DFT results

At the DFT (PBEsol) level, ZnCrSe2 [No. 156] shows a net magnetic moment of 1.00 μB per atom.
According to DFT (PBEsol), AgFeNiAl [F-43m] has a net magnetic moment of 0.79 μB per atom.
According to DFT (PBEsol), PdCoGe [No. 129] (cell parameters taken from IrPdGe) has a net magnetic moment of 0.17 μB per atom.
According to DFT (r2SCAN), Cr6K2O13 [No. 12] has a net magnetic moment of 0.57 μB per atom.
At the DFT (PBEsol) level, RuTiBa2O6 [No. 123] (-2% equibiaxial strain in (001)) shows a net magnetic moment of 0.00 μB per atom.
At the DFT (PBE) level, MnCrPSb [No. 156] (cell parameters taken from CrMnPAs) shows a net magnetic moment of 0.95 μB per atom.
At the DFT (PBE) level, MnBaSb2 [No. 139] (-1.5% uniaxial strain parallel to [110]) shows a net magnetic moment of 0.00 μB per atom.
According to DFT (r2SCAN), NbV3NaO9 [No. 31] has a net magnetic moment of 0.21 μB per atom.
According to vdW-DF-cx, VLiS2 [No. 12] has a net magnetic moment of 0.00 μB per atom.
At the DFT (PBEsol) level, CuVI2F [No. 12] (P = 6 GPa) shows a net magnetic moment of 0.00 μB per atom.
At the DFT (PBEsol) level, MnFe2 [C2/m] (-0.75% uniaxial strain along [100]) (remark: doubtful) shows a net magnetic moment of 0.00 μB per atom.
According to DFT (PBE), Cs2MoNaF6 [Fm-3m] (-2.4% biaxial strain in the (111) plane) has a net magnetic moment of 0.30 μB per atom.